Relaxed structures from a DFT study of interstitial O near the interface of Al2O3 on 4H-SiC(0001)

They can include metastable forms and reference structures, such as a clean host or a free molecule. Learned potentials proposed many of the starting structures, and made any amorphous part.

A periodic cell (Al50C75H4O82Si75), relaxed in r2SCAN:
286
Lattice="11.0974 0 0 -0.4268 11.0892 0 0.2194 0.2714 24.2736" pbc="T T T"
C 8.178 0.765 0.119
C 4.286 4.39 0.149
C 10.33 3.051 0.218
C 7.319 3.712 0.202
C 6.497 6.619 0.197
C 0.457 8.175 0.208
C 8.703 8.885 0.221
C 5.592 9.59 0.173
C 0.066 0.063 0.286
C 5.176 1.474 0.307
C 3.443 7.476 0.277
C 2.598 10.438 0.301
C 2.217 2.301 0.375
C 1.302 5.206 0.378
C 9.471 5.95 0.418
Si 4.751 6.135 0.731
Si 6.927 8.368 0.738
Si 6.485 0.226 0.801
Si 8.609 2.489 0.786
Si 5.612 3.226 0.825
Si 9.007 10.654 0.842
Si 0.461 1.812 0.883
Si 7.74 5.416 0.886
Si 1.719 6.988 0.877
Si 3.939 9.163 0.922
Si 0.879 9.87 0.886
Si 3.495 1.037 0.986
Si 2.646 4.021 0.992
Si 10.713 4.712 1.049
Si 9.93 7.67 0.977
C 4.757 6.151 2.65
C 6.979 8.406 2.636
C 6.467 0.255 2.727
C 8.601 2.491 2.721
C 5.609 3.216 2.732
C 9.028 10.646 2.743
C 3.474 1.02 2.831
C 0.492 1.785 2.777
C 2.628 3.997 2.838
C 7.747 5.436 2.776
C 1.771 6.95 2.79
C 9.91 7.682 2.83
C 3.932 9.137 2.825
C 0.919 9.906 2.775
C 10.727 4.719 2.879
Si 5.3 7.845 3.246
Si 1.75 0.54 3.421
Si 9.87 1.28 3.39
Si 6.896 1.984 3.362
Si 3.917 2.758 3.429
Si 9.008 4.204 3.427
Si 6.038 4.93 3.371
Si 3.071 5.734 3.406
Si 8.198 7.167 3.385
Si 2.186 8.681 3.447
Si 10.298 9.422 3.414
Si 7.323 10.126 3.36
Si 4.343 10.867 3.429
Si 0.918 3.493 3.457
Si 0.081 6.455 3.462
C 5.529 7.645 5.101
C 1.726 0.568 5.314
C 9.861 1.29 5.293
C 6.885 1.967 5.274
C 3.895 2.776 5.314
C 0.915 3.508 5.333
C 9.023 4.214 5.314
C 6.071 4.859 5.271
C 3.078 5.732 5.295
C 0.081 6.456 5.337
C 8.222 7.16 5.281
C 2 8.76 5.337
C 10.223 9.441 5.303
C 7.287 10.137 5.269
C 4.283 10.937 5.323
O 4.257 8.083 5.525
Si 6.441 0.267 5.925
Si 3.428 1.087 5.94
Si 0.461 1.795 5.943
Si 8.573 2.501 5.926
Si 5.626 3.198 5.921
Si 2.622 4.019 5.931
Si 10.726 4.735 5.945
Si 7.746 5.444 5.913
Si 4.838 6.099 5.892
Si 1.78 6.979 5.944
Si 9.89 7.69 5.926
Si 6.985 8.402 5.918
Si 8.971 10.667 5.92
Si 0.783 9.96 5.953
Si 3.582 9.411 6.074
C 6.428 0.302 7.808
C 3.435 1.07 7.827
C 0.463 1.794 7.829
C 8.562 2.522 7.818
C 5.604 3.264 7.81
C 2.61 4.021 7.821
C 10.713 4.746 7.828
C 7.733 5.487 7.799
C 4.758 6.237 7.787
C 1.755 6.969 7.829
C 9.856 7.716 7.807
C 6.854 8.444 7.802
C 0.866 9.938 7.842
C 8.981 10.672 7.809
C 3.819 9.251 7.903
Si 8.121 0.799 8.45
Si 5.157 1.548 8.44
Si 10.269 3.017 8.445
Si 4.325 4.509 8.435
Si 9.434 5.994 8.445
Si 6.457 6.712 8.449
Si 3.457 7.469 8.444
Si 8.564 8.944 8.447
Si 2.172 2.305 8.46
Si 7.303 3.781 8.456
Si 1.325 5.242 8.46
Si 0.461 8.197 8.46
Si 5.573 9.68 8.464
Si 2.55 10.467 8.525
Si 10.688 11.157 8.458
C 8.1 0.795 10.345
C 5.158 1.561 10.311
C 10.256 3.004 10.328
C 4.32 4.503 10.333
C 9.447 6.013 10.318
C 6.459 6.713 10.34
C 3.449 7.455 10.349
C 8.56 8.951 10.325
C 10.702 11.139 10.34
C 2.182 2.302 10.371
C 7.311 3.808 10.372
C 1.319 5.223 10.366
C 0.472 8.181 10.356
C 5.571 9.663 10.371
C 2.577 10.454 10.41
Si 0.458 1.784 10.92
Si 8.539 2.517 10.907
Si 5.612 3.28 10.928
Si 10.682 4.744 10.948
Si 4.756 6.233 10.948
Si 8.975 10.671 10.925
Si 6.388 0.303 10.989
Si 3.469 1.091 10.987
Si 2.616 4.025 10.954
Si 7.777 5.55 11.037
Si 1.743 6.936 10.97
Si 9.845 7.734 10.968
Si 6.861 8.431 11.004
Si 3.86 9.177 10.966
Si 0.877 9.901 10.979
H 0.492 1.738 12.395
H 4.725 6.202 12.439
O 10.583 4.687 12.533
O 6.163 0.346 12.619
O 8.42 2.461 12.569
O 5.604 3.213 12.6
O 2.774 4.038 12.635
O 1.824 6.887 12.635
O 9.734 7.906 12.622
O 6.899 8.291 12.603
O 3.74 9.258 12.621
O 0.855 9.694 12.622
O 9.053 10.748 12.559
O 3.624 1.181 12.662
O 8 5.706 12.671
Al 4.236 10.832 13.483
Al 4.014 2.925 13.571
Al 8.106 7.439 13.563
Al 9.347 4.137 13.66
Al 1.993 8.494 13.688
Al 10.161 9.447 13.702
Al 9.559 1.065 13.761
Al 6.9 2.385 13.765
Al 2.546 5.441 13.933
O 10.315 2.645 14.138
O 10.478 11.14 14.418
O 7.955 1.045 14.611
O 5.147 1.979 14.648
O 7.734 3.789 14.6
O 8.689 8.924 14.622
O 2.705 10.158 14.603
O 3.932 4.414 14.735
O 2.87 7.1 14.732
O 0.457 8.755 14.786
O 2.029 1.708 14.884
Al 1.092 11.084 14.878
O 1.259 4.573 14.962
O 9.758 5.26 15.049
Al 0.697 2.826 15.057
O 5.145 10.476 15.138
O 7.609 6.834 15.24
Al 7.938 5.154 15.736
Al 6.685 11.186 15.779
Al 0.13 5.511 15.983
Al 3.821 9.625 16.069
Al 4.744 1.389 16.249
Al 8.142 8.391 16.224
Al 4.444 4.409 16.42
Al 2.841 7.173 16.491
O 10.951 2.401 16.632
O 0.978 6.898 16.643
Al 0.37 8.623 16.611
O 0.585 10.69 16.617
O 6.235 4.397 16.765
O 4.533 8.01 16.819
O 2.313 8.894 16.849
O 6.402 1.386 16.899
O 7.362 10.017 16.898
O 3.468 11.134 17.025
O 4.056 2.788 17.136
O 9.698 8.457 17.156
O 8.89 5.075 17.319
O 3.256 5.545 17.268
Al 0.229 0.956 17.561
O 0.344 4.71 17.637
Al 6.85 2.954 17.692
O 7.291 7.446 17.715
Al 10.035 3.578 17.755
Al 1.918 10.452 17.857
O 8.528 2.632 18.094
Al 5.628 7.777 18.201
O 1.843 1.111 18.377
Al 1.878 5.175 18.408
Al 8.655 6.493 18.359
O 9.649 11.225 18.531
Al 3.284 2.12 18.576
O 0.584 9.072 18.61
Al 7.121 10.31 18.683
O 5.541 9.479 18.884
Al 9.903 9.09 18.984
O 10.638 2.612 19.23
O 2.384 3.563 19.199
Al 9.15 1.461 19.401
O 6.164 3.454 19.357
O 9.836 7.244 19.425
O 2.694 10 19.352
O 4.607 1.183 19.466
O 5.361 6.452 19.507
O 7.37 0.807 19.556
O 8.181 9.289 19.605
O 1.696 6.436 19.68
Al 4.308 10.467 19.668
O 8.142 5.515 19.761
Al 1.782 8.419 19.829
Al 6.483 5.111 19.933
Al 1.023 2.827 20.105
Al 5.927 2.035 20.448
O 3.381 8.122 20.606
Al 9.447 6.281 20.92
O 10.213 9.714 20.901
O 1.53 1.353 21.03
Al 4.43 6.88 21.052
O 9.625 1.158 21.202
O 0.691 4.168 21.185
Al 1.521 5.799 21.423
Al 8.538 9.181 21.396
O 4.522 10.319 21.431
Al 11.166 0.254 21.483
O 1.371 9.092 21.52
O 4.427 2.531 21.599
O 3.432 5.453 21.592
O -0.057 6.832 21.734
O 8.302 7.394 21.715
O 7.212 2.327 21.787
O 6.459 5.133 21.77
O 5.737 7.866 21.842
O 9.263 4.681 22.009
Al 3.035 9.319 22.043
O 7.286 10.343 21.97
Al 2.987 1.414 22.129
Al 8.267 0.931 22.379
Al 7.669 3.944 22.51
Al 6.897 6.771 22.548
Al 0.029 8.494 22.541
Al 5.763 9.585 22.478
Al 3.942 4.037 22.601
Al 10.857 4.187 22.732
O 2.778 10.935 23.047
O 0.42 0.364 23.135
O 3.528 8.027 23.125
O 9.422 9.153 23.088
O 2.605 2.793 23.172
O 1.243 5.245 23.219
H 5.363 1.727 23.487
H 9.743 6.271 23.604

A periodic cell (Al50C75H4O82Si75, charge +1, net moment 1 μB), relaxed in r2SCAN:
286
Lattice="11.0974 0 0 -0.4268 11.0892 0 0.2194 0.2714 24.2736" pbc="T T T"
C 8.188 0.789 0.118
C 4.3 4.429 0.148
C 10.339 3.073 0.222
C 7.327 3.738 0.203
C 6.536 6.658 0.164
C 3.45 7.506 0.247
C 0.451 8.205 0.197
C 8.697 8.911 0.249
C 5.597 9.621 0.168
C 0.071 0.085 0.29
C 5.184 1.508 0.309
C 2.599 10.47 0.277
C 2.225 2.325 0.371
C 1.307 5.228 0.364
C 9.489 5.972 0.415
Si 4.797 6.193 0.668
Si 6.495 0.257 0.793
Si 8.616 2.512 0.783
Si 5.621 3.261 0.824
Si 1.714 7.014 0.831
Si 6.917 8.399 0.758
Si 9.013 10.678 0.847
Si 0.468 1.833 0.881
Si 7.759 5.445 0.869
Si 3.934 9.202 0.883
Si 0.885 9.891 0.879
Si 3.502 1.064 0.978
Si 2.654 4.043 0.972
Si 10.722 4.73 1.049
Si 9.931 7.693 0.978
C 4.832 6.247 2.575
C 6.474 0.291 2.72
C 8.607 2.514 2.723
C 5.61 3.264 2.743
C 6.938 8.444 2.687
C 9.037 10.664 2.749
C 3.477 1.06 2.829
C 0.504 1.801 2.781
C 2.639 4.041 2.849
C 7.765 5.469 2.763
C 1.775 6.957 2.771
C 9.904 7.699 2.836
C 3.898 9.2 2.769
C 0.926 9.914 2.779
C 10.735 4.733 2.887
Si 3.154 5.788 3.132
Si 6.062 4.988 3.338
Si 5.226 7.968 3.308
Si 1.76 0.549 3.42
Si 9.874 1.296 3.393
Si 6.897 2.02 3.36
Si 3.92 2.791 3.438
Si 9.009 4.223 3.424
Si 8.178 7.202 3.392
Si 2.197 8.681 3.414
Si 10.306 9.435 3.417
Si 7.33 10.165 3.365
Si 4.348 10.908 3.409
Si 0.916 3.506 3.472
Si 0.067 6.465 3.47
O 3.645 5.927 4.774
C 5.219 7.99 5.241
C 1.746 0.536 5.314
C 9.841 1.278 5.296
C 6.861 2.023 5.271
C 3.879 2.779 5.33
C 0.843 3.44 5.35
C 9.003 4.222 5.313
C 6.078 4.979 5.257
C -0.038 6.468 5.349
C 8.135 7.211 5.291
C 2.174 8.648 5.318
C 10.286 9.431 5.309
C 7.309 10.171 5.27
C 4.311 10.892 5.299
C 2.605 5.597 5.633
Si 6.446 0.298 5.916
Si 3.455 1.026 5.94
Si 8.56 2.506 5.932
Si 5.602 3.266 5.924
Si 7.762 5.473 5.923
Si 4.98 6.294 5.886
Si 9.813 7.718 5.942
Si 6.896 8.472 5.916
Si 3.888 9.163 5.926
Si 0.892 9.906 5.948
Si 8.998 10.656 5.927
Si 0.434 1.731 5.955
Si 10.688 4.716 5.963
Si 2.506 3.835 6.058
Si 1.574 7.025 6.064
C 4.694 6.207 7.741
C 6.425 0.29 7.8
C 3.442 1.03 7.822
C 0.451 1.754 7.839
C 8.549 2.511 7.819
C 5.591 3.264 7.805
C 10.689 4.724 7.842
C 7.716 5.481 7.803
C 9.83 7.707 7.822
C 6.848 8.434 7.802
C 3.868 9.163 7.814
C 0.884 9.895 7.833
C 8.982 10.65 7.813
C 2.565 3.944 7.906
C 1.687 6.961 7.911
Si 5.156 1.53 8.436
Si 4.295 4.471 8.438
Si 6.44 6.706 8.446
Si 8.118 0.782 8.451
Si 2.156 2.227 8.51
Si 10.258 2.987 8.458
Si 7.292 3.77 8.464
Si 1.287 5.207 8.507
Si 9.415 5.984 8.464
Si 3.425 7.448 8.451
Si 0.421 8.19 8.513
Si 8.548 8.929 8.46
Si 5.573 9.658 8.464
Si 2.588 10.399 8.467
Si 10.693 11.119 8.46
C 8.096 0.778 10.344
C 5.152 1.546 10.305
C 10.247 2.98 10.336
C 4.302 4.484 10.332
C 9.429 5.998 10.33
C 6.43 6.698 10.327
C 3.431 7.43 10.347
C 8.543 8.933 10.333
C 10.7 11.107 10.339
C 2.169 2.254 10.404
C 7.297 3.793 10.375
C 1.299 5.195 10.396
C 0.446 8.165 10.389
C 5.559 9.649 10.362
C 2.587 10.41 10.368
Si 0.441 1.749 10.938
Si 8.528 2.499 10.915
Si 5.597 3.261 10.934
Si 8.968 10.65 10.931
Si 6.383 0.287 10.987
Si 3.471 1.047 10.986
Si 2.6 3.99 10.969
Si 10.659 4.721 10.966
Si 7.754 5.538 11.042
Si 4.735 6.211 10.951
Si 1.724 6.914 10.987
Si 9.823 7.718 10.992
Si 6.841 8.419 11.002
Si 3.856 9.152 10.965
Si 0.882 9.882 10.983
H 0.453 1.699 12.41
H 4.713 6.187 12.441
O 10.553 4.675 12.546
O 6.165 0.325 12.613
O 8.411 2.447 12.572
O 5.584 3.19 12.602
O 2.763 4.011 12.644
O 1.822 6.871 12.645
O 9.716 7.896 12.64
O 6.871 8.283 12.599
O 3.741 9.235 12.616
O 0.878 9.696 12.625
O 9.05 10.736 12.562
O 3.626 1.131 12.656
O 7.956 5.718 12.667
Al 4.245 10.805 13.486
Al 3.988 2.89 13.588
Al 8.079 7.439 13.57
Al 9.345 4.11 13.688
Al 1.997 8.484 13.697
Al 10.153 9.436 13.718
Al 9.557 1.051 13.767
Al 6.89 2.376 13.771
Al 2.551 5.431 13.944
O 10.317 2.628 14.146
O 10.484 11.13 14.416
O 7.952 1.038 14.611
O 5.143 1.957 14.648
O 7.728 3.782 14.6
O 8.667 8.93 14.623
O 2.712 10.145 14.604
O 3.929 4.4 14.736
O 2.876 7.094 14.735
O 0.455 8.74 14.784
O 2.046 1.717 14.852
Al 1.105 11.087 14.862
O 1.256 4.572 14.961
Al 0.704 2.826 15.056
O 9.753 5.246 15.06
O 5.157 10.453 15.133
O 7.606 6.831 15.247
Al 7.925 5.149 15.742
Al 6.686 11.178 15.78
Al 0.13 5.513 15.983
Al 3.83 9.619 16.071
Al 8.141 8.394 16.23
Al 4.747 1.392 16.259
Al 4.446 4.411 16.42
Al 2.849 7.173 16.494
O 10.967 2.404 16.633
O 0.985 6.896 16.647
Al 0.38 8.623 16.61
O 0.602 10.699 16.605
O 6.239 4.397 16.758
O 4.54 8.01 16.822
O 6.405 1.383 16.899
O 2.319 8.893 16.854
O 7.368 10.021 16.905
O 3.479 11.13 17.024
O 4.059 2.792 17.137
O 9.706 8.471 17.146
O 8.88 5.068 17.323
O 3.262 5.546 17.268
Al 0.242 0.956 17.556
O 0.341 4.716 17.638
Al 6.859 2.954 17.684
Al 10.038 3.579 17.75
O 7.301 7.454 17.722
Al 1.927 10.462 17.852
O 8.537 2.621 18.077
Al 5.635 7.784 18.201
O 1.851 1.122 18.374
Al 1.877 5.188 18.403
Al 8.657 6.487 18.358
O 9.67 11.23 18.54
Al 3.286 2.136 18.58
O 0.587 9.084 18.608
Al 7.124 10.321 18.684
O 5.548 9.487 18.886
Al 9.906 9.092 18.965
O 10.633 2.628 19.235
O 2.385 3.578 19.201
O 6.178 3.461 19.35
Al 9.16 1.468 19.396
O 9.843 7.25 19.411
O 2.694 10.022 19.354
O 4.61 1.199 19.467
O 5.372 6.458 19.505
O 7.374 0.82 19.561
O 8.197 9.314 19.608
O 1.701 6.451 19.675
Al 4.313 10.482 19.658
O 8.152 5.517 19.767
Al 1.79 8.43 19.817
Al 6.491 5.116 19.927
Al 1.021 2.846 20.101
Al 5.944 2.042 20.438
O 3.397 8.143 20.583
Al 9.46 6.294 20.909
O 10.224 9.71 20.946
O 1.532 1.376 21.034
Al 4.436 6.898 21.037
O 9.633 1.166 21.2
O 0.693 4.187 21.183
Al 1.521 5.82 21.415
Al 8.536 9.2 21.396
O 4.528 10.343 21.425
Al 11.174 0.272 21.483
O 1.382 9.099 21.508
O 4.439 2.558 21.596
O 3.435 5.48 21.594
O -0.054 6.85 21.732
O 8.314 7.414 21.688
O 7.219 2.343 21.79
O 6.462 5.149 21.769
O 5.739 7.885 21.838
O 9.266 4.698 22.016
Al 3.041 9.348 22.014
O 7.287 10.365 21.968
Al 3 1.446 22.112
Al 8.275 0.949 22.373
Al 7.674 3.961 22.505
Al 6.917 6.794 22.518
Al 0.01 8.534 22.508
Al 5.767 9.604 22.468
Al 3.959 4.064 22.589
Al 10.859 4.202 22.727
O 2.772 10.968 23.031
O 0.412 0.363 23.14
O 3.523 8.06 23.103
O 9.391 9.156 23.112
O 2.619 2.819 23.172
O 1.244 5.256 23.216
H 5.371 1.769 23.489
H 9.776 6.292 23.602

A periodic cell (Al50C75H4O82Si75, charge +2), relaxed in r2SCAN:
286
Lattice="11.0974 0 0 -0.4268 11.0892 0 0.2194 0.2714 24.2736" pbc="T T T"
C 8.183 0.789 0.116
C 4.296 4.429 0.148
C 10.334 3.072 0.217
C 7.323 3.738 0.201
C 6.524 6.656 0.171
C 0.443 8.208 0.191
C 8.689 8.911 0.248
C 5.592 9.62 0.168
C 0.066 0.084 0.287
C 5.18 1.508 0.308
C 3.443 7.508 0.251
C 2.595 10.471 0.274
C 2.221 2.324 0.365
C 1.301 5.228 0.357
C 9.481 5.973 0.412
Si 4.786 6.191 0.665
Si 6.492 0.257 0.787
Si 8.611 2.511 0.775
Si 5.618 3.26 0.818
Si 1.704 7.017 0.816
Si 6.91 8.4 0.755
Si 9.007 10.679 0.842
Si 0.463 1.833 0.871
Si 7.752 5.443 0.864
Si 3.93 9.204 0.88
Si 0.882 9.892 0.871
Si 3.499 1.064 0.974
Si 2.648 4.042 0.959
Si 10.714 4.73 1.036
Si 9.924 7.695 0.969
C 4.819 6.246 2.595
C 6.471 0.292 2.718
C 8.603 2.515 2.72
C 5.606 3.265 2.743
C 6.932 8.443 2.688
C 9.035 10.666 2.748
C 3.475 1.062 2.828
C 0.501 1.802 2.776
C 2.633 4.039 2.844
C 7.758 5.47 2.763
C 1.765 6.96 2.765
C 9.899 7.701 2.832
C 3.895 9.201 2.771
C 0.923 9.915 2.777
C 10.728 4.734 2.879
Si 3.133 5.787 3.101
Si 6.058 4.986 3.336
Si 5.221 7.971 3.305
Si 1.758 0.551 3.413
Si 9.872 1.298 3.385
Si 6.895 2.02 3.356
Si 3.919 2.789 3.431
Si 9.004 4.223 3.416
Si 0.06 6.465 3.449
Si 8.174 7.202 3.385
Si 2.193 8.685 3.406
Si 10.304 9.437 3.41
Si 7.328 10.167 3.359
Si 4.347 10.91 3.405
Si 0.91 3.507 3.451
O 3.584 5.921 4.817
C 5.218 7.987 5.239
C 1.75 0.54 5.311
C 9.848 1.289 5.292
C 6.862 2.025 5.271
C 3.882 2.78 5.33
C 0.849 3.464 5.338
C 9.002 4.224 5.309
C 6.072 4.978 5.256
C -0.025 6.457 5.337
C 8.144 7.208 5.288
C 2.176 8.65 5.317
C 10.289 9.434 5.306
C 7.311 10.175 5.267
C 4.314 10.892 5.298
C 2.595 5.596 5.669
Si 6.448 0.301 5.917
Si 3.46 1.02 5.941
Si 8.56 2.507 5.934
Si 5.606 3.262 5.929
Si 7.766 5.474 5.923
Si 5.019 6.303 5.91
Si 9.818 7.728 5.943
Si 6.906 8.475 5.916
Si 3.89 9.169 5.931
Si 0.891 9.914 5.948
Si 9.003 10.66 5.928
Si 0.443 1.73 5.957
Si 10.682 4.717 5.967
Si 2.518 3.802 6.077
Si 1.559 7.06 6.079
C 4.68 6.203 7.743
C 6.428 0.292 7.799
C 3.445 1.031 7.821
C 0.455 1.758 7.837
C 8.551 2.513 7.819
C 5.593 3.265 7.806
C 10.691 4.726 7.841
C 7.716 5.481 7.801
C 9.834 7.708 7.817
C 6.851 8.436 7.799
C 3.871 9.165 7.814
C 0.886 9.897 7.83
C 8.985 10.653 7.811
C 2.569 3.952 7.916
C 1.695 6.958 7.919
Si 5.16 1.53 8.441
Si 6.451 6.712 8.449
Si 8.12 0.784 8.455
Si 2.158 2.22 8.516
Si 10.257 2.987 8.462
Si 7.294 3.77 8.47
Si 4.304 4.467 8.452
Si 1.282 5.205 8.52
Si 9.414 5.986 8.467
Si 3.431 7.457 8.464
Si 0.417 8.199 8.516
Si 8.551 8.934 8.461
Si 5.577 9.662 8.466
Si 2.59 10.401 8.472
Si 10.695 11.121 8.463
C 8.098 0.779 10.343
C 5.154 1.547 10.305
C 10.248 2.98 10.336
C 4.303 4.485 10.337
C 9.428 5.999 10.328
C 6.427 6.701 10.322
C 8.545 8.935 10.331
C 10.703 11.108 10.339
C 2.172 2.256 10.402
C 7.296 3.794 10.377
C 1.298 5.195 10.4
C 3.432 7.433 10.35
C 0.447 8.164 10.385
C 5.561 9.653 10.359
C 2.589 10.411 10.367
Si 0.443 1.75 10.941
Si 8.528 2.501 10.921
Si 5.599 3.26 10.946
Si 8.971 10.653 10.936
Si 6.386 0.289 10.99
Si 3.475 1.047 10.989
Si 2.601 3.991 10.979
Si 10.654 4.721 10.97
Si 7.752 5.54 11.044
Si 4.737 6.214 10.957
Si 1.725 6.916 10.994
Si 9.822 7.718 10.995
Si 6.842 8.426 11.001
Si 3.86 9.157 10.971
Si 0.886 9.882 10.986
H 0.465 1.705 12.412
H 4.72 6.192 12.445
O 10.541 4.676 12.548
O 6.168 0.326 12.613
O 8.412 2.45 12.573
O 5.579 3.187 12.608
O 2.76 4.01 12.647
O 1.822 6.871 12.646
O 9.717 7.895 12.638
O 6.87 8.289 12.595
O 3.752 9.238 12.616
O 0.881 9.683 12.621
O 9.053 10.737 12.562
O 3.625 1.128 12.654
O 7.94 5.734 12.661
Al 4.251 10.804 13.495
Al 3.974 2.878 13.604
Al 8.075 7.442 13.573
Al 9.353 4.095 13.703
Al 1.992 8.479 13.709
Al 10.162 9.428 13.727
Al 9.564 1.04 13.778
Al 6.89 2.373 13.777
Al 2.554 5.427 13.958
O 10.328 2.618 14.143
O 10.502 11.126 14.408
O 7.956 1.034 14.611
O 5.142 1.943 14.647
O 7.731 3.781 14.599
O 8.667 8.932 14.621
O 2.711 10.146 14.602
O 3.929 4.394 14.74
O 2.877 7.091 14.737
O 2.064 1.734 14.84
O 0.453 8.722 14.786
Al 1.119 11.104 14.87
O 1.256 4.574 14.963
Al 0.711 2.829 15.06
O 9.755 5.238 15.065
O 5.162 10.444 15.132
O 7.609 6.831 15.245
Al 7.924 5.148 15.745
Al 6.689 11.173 15.781
Al 0.13 5.513 15.99
Al 3.834 9.617 16.073
Al 8.143 8.392 16.23
Al 4.753 1.392 16.266
Al 4.452 4.412 16.424
Al 2.853 7.172 16.498
O 10.973 2.4 16.63
Al 0.384 8.619 16.614
O 0.609 10.708 16.604
O 0.991 6.892 16.656
O 6.245 4.396 16.755
O 4.541 8.009 16.821
O 6.412 1.381 16.899
O 2.32 8.894 16.851
O 7.372 10.019 16.907
O 3.483 11.129 17.023
O 4.066 2.792 17.139
O 9.709 8.469 17.144
O 8.881 5.065 17.326
O 3.267 5.546 17.269
Al 0.246 0.959 17.567
O 0.342 4.711 17.639
Al 6.866 2.953 17.682
Al 10.04 3.576 17.748
O 7.304 7.452 17.72
Al 1.93 10.463 17.852
O 8.542 2.616 18.077
Al 5.639 7.784 18.198
O 1.857 1.123 18.379
Al 1.879 5.188 18.4
Al 8.659 6.486 18.359
O 9.676 11.22 18.545
Al 3.291 2.139 18.582
O 0.587 9.086 18.606
Al 7.123 10.319 18.684
O 5.55 9.484 18.887
Al 9.904 9.093 18.959
O 10.642 2.615 19.227
O 2.391 3.58 19.202
O 6.182 3.459 19.347
Al 9.163 1.463 19.394
O 9.841 7.253 19.412
O 2.697 10.018 19.352
O 4.612 1.198 19.468
O 5.373 6.456 19.5
O 7.375 0.818 19.564
O 8.198 9.315 19.609
O 1.701 6.452 19.673
Al 4.314 10.482 19.655
O 8.152 5.517 19.77
Al 1.79 8.429 19.814
Al 6.492 5.114 19.922
Al 1.026 2.842 20.095
Al 5.951 2.037 20.431
O 3.393 8.139 20.587
Al 9.457 6.295 20.907
O 1.533 1.374 21.037
Al 4.436 6.893 21.025
O 10.223 9.703 20.959
O 9.635 1.165 21.2
O 0.691 4.184 21.177
Al 1.518 5.819 21.407
Al 8.53 9.197 21.394
O 4.524 10.344 21.425
Al 11.176 0.27 21.48
O 1.381 9.103 21.506
O 4.443 2.557 21.595
O 3.433 5.481 21.594
O -0.057 6.849 21.733
O 8.31 7.411 21.695
O 7.219 2.341 21.79
O 6.456 5.146 21.769
O 5.732 7.881 21.841
O 9.263 4.697 22.017
Al 3.04 9.346 22.009
O 7.283 10.363 21.97
Al 3.006 1.444 22.105
Al 8.273 0.946 22.366
Al 7.671 3.959 22.498
Al 6.909 6.79 22.517
Al 0 8.541 22.491
Al 5.762 9.603 22.463
Al 3.962 4.064 22.578
Al 10.856 4.196 22.715
O 2.773 10.969 23.033
O 0.41 0.36 23.14
O 3.521 8.067 23.111
O 9.382 9.157 23.116
O 2.622 2.817 23.17
O 1.24 5.25 23.212
H 5.367 1.771 23.488
H 9.766 6.293 23.599
